Calculated properties

Q: What does DFT-r2SCAN give for the point defect $\mathrm{Ge_{Sb}}$ in ordered AlSb$_{0.125}$As$_{0.875}$ (space group F-43m) (an ordered alloy)?
A: The Bader charge of the Ge atom (defect charge 0) is -2.14 e and the Bader charge of the Ge atom (defect charge -1) is -2.41 e.